Formula  Symmetry  Method  Result
EuOsRhSi2  I-4m2  r²SCAN  plasma frequency 3.68 eV; rms Fermi velocity 3.75 ×10⁵ m/s; resistivity times mean free path 15.1 ×10⁻¹⁶ Ω m²; lowest plasma frequency 3.32 eV; highest plasma frequency 4.32 eV; resistivity times mean free path along best axis 11.6 ×10⁻¹⁶ Ω m²
silver niobium vanadium sulfide (Ag2NbVS4)  #187  HSE  computed band gap 0.24 eV